Calculated properties

The reaction InCp → C5H4In* + H* (by C-H scission; InCp = (cyclopentadienyl)indium) at a full inhibitor layer of butanethiol (bound by BuSH → C4H9S* + ½ H2; 5.9 per nm²) on clean (110) surface of molybdenum (1.54 nm² surface unit cell, gas-phase pressure of 10 Pa) was studied in transition-state theory on rev-vdW-DF2//r2SCAN+rVV10 (remark: not checked against measurements; from a constrained structure, not a true saddle; the inhibitors move aside, over an unknown barrier; the top may be a constrained point on the way into the layer; with estimated vibrations), where its log10 of the surface reaction rate constant relative to the adsorbed state, k in s⁻¹, T = 250 °C equals -19.0. The reaction [C4H9Si]H* + Hf(NMe2)4 → [C4H9Si]Hf(NMe2)3* + HNMe2 (Hf(NMe2)4 = tetrakis(dimethylamido)hafnium) at a full inhibitor layer of butylsilane (bound by SiH3(nBu) → SiC4H10* + H2; 6.3 per nm²), less one molecule per cell, on clean (0001) surface of ruthenium (1.57 nm² surface unit cell, gas-phase pressure of 10 Pa) was studied in transition-state theory on rev-vdW-DF2//r2SCAN+rVV10 (remark: not checked against measurements; from a constrained structure, not a true saddle; the reference layer relaxed to a lower form; with estimated vibrations), where its log10 of the surface reaction rate constant relative to the adsorbed state, k in s⁻¹, T = 250 °C equals -69.5. Within transition-state theory on rev-vdW-DF2//r2SCAN+rVV10, the reaction Ru(PhEt)(Et-chd) → C16H21Ru* + H* (by C-H scission; Ru(PhEt)(Et-chd) = (1-ethyl-1,4-cyclohexadiene)(ethylbenzene)ruthenium) on clean (111) surface of copper (1.48 nm² surface unit cell, gas-phase pressure of 10 Pa) (remark: this method missed its lab check on sticking probabilities; a lower path may exist; with estimated vibrations) is found to have a log10 of the surface reaction rate constant relative to the adsorbed state, k in s⁻¹, T = 250 °C of 1.1. The reaction O-[C3H9Si]* + LaCp3 → O-La(C5H5)2* + [C3H9Si]C5H5 (LaCp3 = tris(cyclopentadienyl)lanthanum) at a full inhibitor layer of (dimethylamino)trimethylsilane (bound by SiMe3(NMe2) + H* → SiC3H9* + C2H7N; 2.5 per nm²), less one molecule per cell, on amorphous HfO2 with 6.7 OH per nm² (1.19 nm² cell, gas at 10 Pa) was studied in transition-state theory on HSE06-D3(BJ)//r2SCAN+rVV10 (remark: not checked against measurements; a spectator ligand has slipped on or left its metal; one patch of a glass that a learned potential made; with estimated vibrations), where its log10 of the surface reaction rate constant relative to the adsorbed state, k in s⁻¹, T = 250 °C equals -12.1. The reaction CoCp(CO)2 → Co(C5H5)(CO)* + CO (CoCp(CO)2 = dicarbonyl(cyclopentadienyl)cobalt) at a full inhibitor layer of acetic acid (bound by AcOH + OH* → C2H3O2* + H2O; 3.4 per nm²) on amorphous SiO2 with 4.1 OH per nm² (1.45 nm² cell, gas at 10 Pa) was studied in transition-state theory on rev-vdW-DF2//r2SCAN+rVV10 (remark: not checked against measurements; from a constrained structure, not a true saddle; one patch of a glass that a learned potential made; the slab has a lower form; with estimated vibrations), where its log10 of the surface reaction rate constant relative to the adsorbed state, k in s⁻¹, T = 250 °C equals -10.0. The reaction N-H* + Ru(dmbd)(CO)3 → N-Ru(CO)3(dmbd·H)* (Ru(dmbd)(CO)3 = tricarbonyl(2,3-dimethylbutadiene)ruthenium) on dimerized Si(100)-(2×1) slab bearing one NH2 per dimer along one side of the row and one H per dimer along the other (1.18 nm² surface unit cell, gas-phase pressure of 10 Pa) was studied in transition-state theory on optB88-vdW//r2SCAN+rVV10 (remark: r2SCAN+rVV10 missed its lab check on sticking probabilities; a lower path may exist; with estimated vibrations), where its log10 of the surface reaction rate constant relative to the adsorbed state, k in s⁻¹, T = 250 °C equals -2.8. Within transition-state theory on rev-vdW-DF2//r2SCAN+rVV10, the reaction [C2H6N]* + RuCpEt(CO)2 → [C2H6N]Ru(C5H5)Et(CO)* + CO (RuCpEt(CO)2 = dicarbonyl(cyclopentadienyl)(ethyl)ruthenium) at a full inhibitor layer of bis(dimethylamino)dimethylsilane (bound by SiMe2(NMe2)2 → SiC4H12N* + C2H6N*; 1.1 per nm²) on bare TiN(100) (1.78 nm² cell, gas at 10 Pa) (remark: not checked against measurements; an unconfirmed saddle; its electronic state is in doubt; with estimated vibrations) is found to have a log10 of the surface reaction rate constant relative to the adsorbed state, k in s⁻¹, T = 250 °C of -11.8. The reaction PH2(tBu) → PH2* + tBu* (PH2(tBu) = (tert-butyl)phosphine) on H-terminated Ge(100)-(2×1), one H per surface dimer atom (1.28 nm² surface unit cell, gas-phase pressure of 10 Pa) was studied in transition-state theory on rev-vdW-DF2//r2SCAN+rVV10 (remark: this method missed its lab check on sticking probabilities; a higher saddle may lie on the way; a lower path may exist; with estimated vibrations), where its log10 of the surface reaction rate constant relative to the adsorbed state, k in s⁻¹, T = 250 °C equals -18.0. Within transition-state theory on optB88-vdW//r2SCAN+rVV10, the reaction Ru(EtCp)2 → C14H17Ru* + H* (by C-H scission; Ru(EtCp)2 = bis(ethylcyclopentadienyl)ruthenium) at a full inhibitor layer of butylphosphonic acid (bound by BuPO3H2 → PC4H10O3* + ½ H2; 5.4 per nm²) on clean (0001) surface of cobalt (1.47 nm² surface unit cell, gas-phase pressure of 10 Pa) (remark: not checked against measurements; a structure isn't fully relaxed; a surface atom is drawn up, over an unknown barrier; from a constrained structure, not a true saddle; the inhibitors move aside, over an unknown barrier; with estimated vibrations) is found to have a log10 of the surface reaction rate constant relative to the adsorbed state, k in s⁻¹, T = 250 °C of -39.9. The reaction Ru(tmm)(CO)3 → Ru(tmm)(CO)2* + CO (Ru(tmm)(CO)3 = tricarbonyl(trimethylenemethane)ruthenium) at a full inhibitor layer of aniline (bound by aniline + OH* → C6H6N* + H2O; 3.6 per nm²) on wurtzite CoO(0001) with 5.7 bridging OH per nm² (a model of cobalt's native oxide) (1.40 nm² cell, gas at 10 Pa) was studied in transition-state theory on optB88-vdW//r2SCAN+rVV10 (remark: not checked against measurements; from a constrained structure, not a true saddle; this method nearly closes the oxide's gap; with estimated vibrations), where its log10 of the surface reaction rate constant relative to the adsorbed state, k in s⁻¹, T = 250 °C equals -8.5. The reaction Hf(MeCp)2Me2 → HfC13H17* + CH3* (Hf(MeCp)2Me2 = dimethylbis(methylcyclopentadienyl)hafnium) on amorphous MoO3 slab with a surface OH density of 4.1 per nm², modeling the native oxide on molybdenum (1.46 nm² surface unit cell, gas-phase pressure of 10 Pa) was studied in transition-state theory on optB88-vdW//r2SCAN+rVV10 (remark: r2SCAN+rVV10 missed its lab check on sticking probabilities; a higher saddle may lie on the way; a spin crossing wasn't calculated; its electronic state is in doubt; one patch of a glass that a learned potential made; the path was followed in a higher electronic state; with estimated vibrations), where its log10 of the surface reaction rate constant relative to the adsorbed state, k in s⁻¹, T = 250 °C equals 4.3. Within transition-state theory on optB88-vdW//r2SCAN+rVV10, the reaction Hf(OiPr)4 → Hf(OiPr)3* + OiPr* (Hf(OiPr)4 = tetraisopropoxohafnium) on bare cubic-phase TaN(100) with a distortion (1.54 nm² surface unit cell, gas-phase pressure of 10 Pa) (remark: r2SCAN+rVV10 missed its lab check on sticking probabilities; a structure isn't fully relaxed; its electronic state is in doubt; the ideal slab's distortion is peculiar to this cell; with estimated vibrations) is found to have a log10 of the surface reaction rate constant relative to the adsorbed state, k in s⁻¹, T = 250 °C of -3.9. Within transition-state theory on optB88-vdW//r2SCAN+rVV10, the reaction Zr(NMe2)4 → Zr(NMe2)3* + NMe2* (Zr(NMe2)4 = tetrakis(dimethylamido)zirconium) at a full inhibitor layer of butanethiol (bound by BuSH → C4H9S* + ½ H2; 6.1 per nm²), less one molecule per cell, on clean (110) surface of tungsten (1.48 nm² surface unit cell, gas-phase pressure of 10 Pa) (remark: not checked against measurements; a surface atom is drawn up, over an unknown barrier; from a constrained structure, not a true saddle; the reference layer relaxed to a lower form; with estimated vibrations) is found to have a log10 of the surface reaction rate constant relative to the adsorbed state, k in s⁻¹, T = 250 °C of -43.3. The reaction O-H* + Ru(EtCp)(dmpd) → O-Ru(dmpd)* + EtCpH (Ru(EtCp)(dmpd) = (2,4-dimethylpentadienyl)(ethylcyclopentadienyl)ruthenium) on W native oxide, modeled as a-WO3 with 4.1 OH/nm² (1.46 nm² surface unit cell, gas-phase pressure of 10 Pa) was studied in transition-state theory on HSE06-D3(BJ)//r2SCAN+rVV10 (remark: r2SCAN+rVV10 missed its lab check on sticking probabilities; one patch of a glass that a learned potential made), where its log10 of the surface reaction rate constant relative to the adsorbed state, k in s⁻¹, T = 250 °C equals 4.8. The reaction RuO3(OH)* + H2 → RuHO2(OH)2* on disordered RuO2 layer on Ru(0001), with 3.8 OH per nm² (a model of ruthenium's native oxide), carrying the product of O-H* + RuO4 → O-RuO3(OH)* (1.57 nm² cell, gas at 10 Pa) was studied in transition-state theory on rev-vdW-DF2//r2SCAN+rVV10 (remark: not checked against measurements; its electronic state is in doubt; one patch of a glass that a learned potential made; the reference surface relaxed to a lower form; the surface rearranged as it relaxed; with estimated vibrations), where its log10 of the surface reaction rate constant relative to the adsorbed state, k in s⁻¹, T = 250 °C equals 3.7. Within transition-state theory on rev-vdW-DF2//r2SCAN+rVV10, the reaction SiMe3(NMe2) → SiMe3* + NMe2* (SiMe3(NMe2) = (dimethylamino)trimethylsilane) on clean (111) surface of rhodium (0.99 nm² surface unit cell, gas-phase pressure of 10 Pa) (remark: this method missed its lab check on sticking probabilities; from a constrained structure, not a true saddle; its electronic state is in doubt; r2SCAN+rVV10's magnetism here may be an artefact; with estimated vibrations) is found to have a log10 of the surface reaction rate constant relative to the adsorbed state, k in s⁻¹, T = 250 °C of 10.4.